When La4ZrP5 [I4] is calculated with r2SCAN+rVV10, the bulk modulus is 82 GPa.

When Ba5Al2Sn5 [C2/m] is calculated with r²SCAN, the resistivity times mean free path along worst axis is 125 ×10⁻¹⁶ Ω m².